HSE06 on r2SCAN geometries predicts that InSb (F-43m) with Sc on 3.12% of the In sites (4.5×10²⁰ cm⁻³) (periodic array of neutral dopants, at the undoped r2SCAN+rVV10 lattice, no spin-orbit coupling) (remark: not checked against measurements) has a mean energy of the lowest Sc d level in the conduction band (above the valence band edge) of 1.70 eV, a bottom of the lowest Sc d level in the conduction band (above the valence band edge) of 1.70 eV, a top of the lowest Sc d level in the conduction band (above the valence band edge) of 1.70 eV, a filling of the lowest Sc d level in the conduction band of 0.0 % and a share on Sc of the lowest Sc d level in the conduction band of 47 %.